- reaction TiCp(NH)* + H* → Ti(NH)* + CpH* on N/Ti-terminated TiN(100): harmonic transition-state theory on rev-vdW-DF2 (remark: this method missed its lab check on barriers; only an estimate, as no saddle converged) common logarithm of the rate constant of the forward reaction in s⁻¹ per site, at 200 °C and unit coverages -11.2, common logarithm of the rate constant of the forward reaction in s⁻¹ per site, at 300 °C and unit coverages -6.8, common logarithm of the rate constant of the forward reaction in s⁻¹ per site, at 400 °C and unit coverages -3.7, log10 of the backward rate constant in site⁻¹ s⁻¹ at 300 °C and unit coverages 11.8
- quartz (O<sub>2</sub>Si) in P3<sub>2</sub>21, (Mg<sub>Si</sub>–N<sub>O</sub>) defect complex, spin-1 center in the +1 charge state, symmetry close to C1: HSE (remark: such values missed their lab check; not corrected for spin contamination) axial ZFS D<sub>SS</sub> from the spin-spin interaction alone 40392 MHz, absolute value of the rhombic ZFS parameter E (spin-spin part) 334 MHz
- gaseous Mo(PH3), name: (phosphine)molybdenum: PBE0-D3(BJ)//ωB97X-D3(BJ) (remark: not checked against measurements; a species has a lower, rearranged form) vertical ionization potential 5.67 eV, adiabatic ionization potential 5.62 eV, vertical first electron affinity 0.20 eV
- gaseous AlMe2(SMe), name: (methanethiolato)dimethylaluminium: ωB97M-V without VV10//ωB97X-D3(BJ) (remark: not checked against measurements) static electronic polarizability (α<sub>xx</sub> + α<sub>yy</sub> + α<sub>zz</sub>)/3 13.0 Å^3
- beta-Si<sub>3</sub>N<sub>4</sub> (0001) with 6.0 OH and 6.0 NH groups per nm², reaction O-H* + Mo(C6H6)2 → O-Mo(C6H6)(C6H6·H)*, cell footprint 1.50 nm²: optB88-vdW//r2SCAN+rVV10 (remark: r2SCAN+rVV10 missed its lab check on barriers; a lower path may exist; a structure isn't fully relaxed; the slab has a lower form) apparent activation energy relative to the separated reactants 0.61 eV
- wz-AlN with a cation-site La concentration of 8.33%, (0001)-oriented film at 0% biaxial strain, single Al<sub>44</sub>La<sub>4</sub>N<sub>48</sub> special quasirandom structure: DFT-LDA (remark: the same calculation in r2SCAN+rVV10 missed its lab check) ε∞ (E ⊥ c) 5.02, electronic dielectric constant along [0001] 5.19
- unsupported (001) nanosheet comprising 6 cationic layers of m-HfO<sub>2</sub> (P21/c), 26 Å² surface cell, 2 H<sub>2</sub>O added to each of the top and bottom faces: r2SCAN+rVV10 (remark: not checked against measurements) layer-resolved ECoN averaged over both slab faces, cation layer 1 from the surface 6.7, layer-resolved ECoN averaged over both slab faces, cation layer 2 from the surface 6.7, layer-resolved ECoN averaged over both slab faces, cation layer 3 from the surface 6.7
- Al(pentane-2,4-dionato)I2 adsorbate on CoAl(110) with mixed Al/Co termination, acac: acetylacetonate: r2SCAN+rVV10//rev-vdW-DF2 (remark: the same calculation in rev-vdW-DF2 missed its lab check; an adsorbate has partly split; some starts fell apart, so it may be short-lived; the slab's lower magnetic state isn't used) adsorption energy E<sub>ads</sub> (negative = bound) -3.74 eV, formation energy (reference states: Al(s), CH<sub>4</sub>(g), H<sub>2</sub>O(g), HI(g), H<sub>2</sub>(g)) -1.87 eV